First-principles data

binary-encounter-Bethe (BEB) theory on G0W0 levels//ωB97X-D3(BJ) predicts that gaseous Si(O)HMe (name: hydrido(methyl)oxosilicon) (remark: not checked against measurements) has an electron energy at the peak of the ionization cross section of 75 eV.